Calculated properties

| Formula | Symmetry | System | Functional | Remark | Result |
|---|---|---|---|---|---|
| tantalum molybdenum nitride (TaMoN2) | P-3m1 | (10-10) surface, thickness t = 10.0 Å | vdW-DF | - | average DOS within approximately ±0.2 eV of the Fermi level 0.410 states/eV per atom |
| tetragonal lanthanum carbide | I4/mmm | (110) surface, thickness t = 5.6 Å | DFT-LDA | - | average DOS within approximately ±0.2 eV of the Fermi level 0.334 states/eV per atom |
| intermetallic LiCd | Fd-3m | (001) surface, thickness t = 11.3 Å | PBE+D3(BJ) | - | average DOS within approximately ±0.2 eV of the Fermi level 0.323 states/eV per atom |
| intermetallic Mn3Sn | P63/mmc | (0001) surface, thickness t = 6.5 Å | DFT-LDA | - | average DOS within approximately ±0.2 eV of the Fermi level 1.601 states/eV per atom; electron spin polarization in an energy window around EF -22.64 %; largest single-site spin moment (m_max) 2.947 μ_B |
| intermetallic Mg3Sc | - | (111) slab, thickness ≈ 8 Å, Pt substituted for the outermost Mg | DFT (PBE) | - | average DOS within approximately ±0.2 eV of the Fermi level 0.817 states/eV per atom |
| ordered PdSi0.5Ge0.5 | Pmc21 | (010) surface, thickness t = 12.3 Å | r2SCAN meta-GGA | - | average DOS within approximately ±0.2 eV of the Fermi level 0.412 states/eV per atom |
| PdHg | - | (110) film, about 11 Å thick, with Fe for the outermost Hg | DFT (PBE) | doubtful | average DOS within approximately ±0.2 eV of the Fermi level 0.857 states/eV per atom |
| Pd2Au | Cmcm | (001) surface, 9.9 Å film | revPBE | - | average DOS within approximately ±0.2 eV of the Fermi level 1.194 states/eV per atom |
| vanadium niobium sulfide (VNbS4) | Cmmm | - | DFT (PBEsol) | - | average DOS within approximately ±0.2 eV of the Fermi level 0.646 states/eV per atom |
| Heusler MnCo2Si | Fm-3m | (110) surface, thickness t = 7.9 Å | r²SCAN+rVV10 | - | average DOS within approximately ±0.2 eV of the Fermi level 0.468 states/eV per atom; electron spin polarization in an energy window around EF 27.62 %; largest single-site spin moment (m_max) 3.592 μ_B |
| ordered W0.5Mo0.5 | Pmmm | - | PW91 | - | average DOS within approximately ±0.2 eV of the Fermi level 0.528 states/eV per atom |
| TaMo | Cmmm | (100) surface, 6.4 Å film | DFT (PBEsol) | - | average DOS within approximately ±0.2 eV of the Fermi level 1.753 states/eV per atom |
| modified-fluorite ruthenia | - | (110) surface, thickness t = 6.8 Å | AM05 | - | average DOS within approximately ±0.2 eV of the Fermi level 0.607 states/eV per atom |
| PtPb4 | Ccce | (001) surface, 10.0 Å film | optB88-vdW | - | average DOS within approximately ±0.2 eV of the Fermi level 0.666 states/eV per atom |
| intermetallic RhCu | P-6m2 | (11-20) surface, thickness t = 8.0 Å | DFT (PBE) | - | average DOS within approximately ±0.2 eV of the Fermi level 1.353 states/eV per atom; largest single-site spin moment (m_max) 0.003 μ_B |
| tetragonal Zr2Fe | - | (101) surface, thickness t = 4.2 Å | r2SCAN meta-GGA | - | average DOS within approximately ±0.2 eV of the Fermi level 1.158 states/eV per atom |